{"formula": "CsCa3Cu4Cl12", "sg": "R32", "xc": "r²SCAN+U+rVV10", "J_s [T]": 0.020, "spin polarization of the density of states at the Fermi level [%]": -100}
{"formula": "K2Sc2PuS6", "sg": "C2/m", "xc": "r²SCAN+rVV10", "J_s [T]": 0.17}